Simulation summary

rev-vdW-DF2 gives the reaction HCOOH* → HCO* + OH* on Rh(111) precovered with 9.9 F per nm² (1.01 nm² cell) (remark: this method missed its lab check on clean surfaces' barriers; the layer rearranges into a higher form than its reference, and a lower one may exist; the clean surface's value is doubtful) a transition-state energy relative to that on the clean surface, both referenced to the gas phase of 0.75 eV.
r²SCAN+rVV10//rev-vdW-DF2 gives the dissociation of adsorbed CH₃CH₂I into adsorbed CH₂CH₂I and H on Mo(110) with 2.3 preadsorbed Cp ligands per nm² (1.75 nm² surface supercell) (remark: the same calculation in rev-vdW-DF2 missed its lab check on clean surfaces' barriers; the clean surface's value is doubtful; the saddle is mainly another motion than the bond's breaking; the clean surface's cell may differ in width; further bonds break past the saddle) a transition-state energy relative to that on the clean surface, both referenced to the gas phase of 0.27 eV.
rev-vdW-DF2 gives the reaction Ti(N(CH3)2)4* → Ti(CH3NCH2)(N(CH3)2)3* + H* on Si-terminated C54-TiSi2(111) precovered with 5.5 I per nm² (1.82 nm² surface supercell) (remark: this method missed its lab check on clean surfaces' barriers; the barrier may be too high, as the path starts above the reactants' lowest state; it binds differently on the clean surface) a transition-state energy relative to that on the clean surface, both referenced to the gas phase of 0.66 eV.
optB88-vdW//rev-vdW-DF2 gives the reaction Ir(CH2CHCHCH2)(Cp)* → Ir(Cp)* + CH2CHCHCH2* on Ir(111) precovered with 5.6 NH per nm² (1.61 nm² surface supercell) (remark: the same calculation in rev-vdW-DF2 missed its lab check on clean surfaces' barriers; the layer has a lower arrangement that the search missed; counts from the reactant's rearranged layer; the top may be too high, as its layer is in a higher form than the reactant's; the search may have missed a lower arrangement of the layer; DFT didn't follow the whole path; it binds differently on the clean surface; the clean surface's value is doubtful) a transition-state energy relative to that on the clean surface, both referenced to the gas phase of 1.60 eV.
r²SCAN+rVV10//rev-vdW-DF2 gives the dissociation of Ru(acac)3* into Ru(acac)2* and acac* on Ru(101̄5) with 10.6 preadsorbed B atoms per nm² (1.69 nm² cell, acac: acetylacetonate) (remark: the same calculation in rev-vdW-DF2 missed its lab check on clean surfaces' barriers; the surface itself rearranges; the search may have missed a lower arrangement of the layer; the clean surface was searched harder than the layer; DFT didn't follow the whole path; it binds differently on the clean surface) a transition-state energy relative to that on the clean surface, both referenced to the gas phase of 2.83 eV.